Calculated properties

## 4H-SiC, pair made of a beryllium-for-silicon substitution and a boron-for-silicon substitution, 4H polytype, charge 0, spin 1/2, on the hexagonal site of Si and the hexagonal site of Si, about C1 symmetry, nucleus: C with 4 Si at 1.89 to 1.93 Å, 3.06 Å from the atom with the most spin
HSE results
remark: the cell is far too small for this state
¹³C hyperfine A-tensor eigenvalue closest to zero: -0.52 MHz
A(¹³C) principal value (second largest in magnitude): -0.58 MHz
¹³C hyperfine tensor eigenvalue with the largest absolute value: 10.3 MHz
core spin-polarisation contribution to the ¹³C Fermi contact term: -4.17 MHz

## C (space group Fd-3m), O on C's site next to S on C's site, charge +1, spin 1/2, about Cs symmetry, nucleus: C with 3 C at 1.48 to 1.50 Å, with the most spin
HSE results
¹³C hyperfine A-tensor eigenvalue closest to zero: 97.8 MHz
A(¹³C) principal value (second largest in magnitude): 98.3 MHz
¹³C hyperfine tensor eigenvalue with the largest absolute value: 329 MHz
core spin-polarisation contribution to the ¹³C Fermi contact term: -91.8 MHz